DFT results

## AgCuZnSnSe$_4$ in I-4, No. 82
r²SCAN + spin-orbit coupling results
valence-band spin splitting Δ$_v$: 1 meV
valence-band spin-splitting coefficient α: 0.15 eV Å
spin-orbit-induced spin splitting in the conduction band: 2 meV
spin-splitting coefficient α for conduction electrons: 0.46 eV Å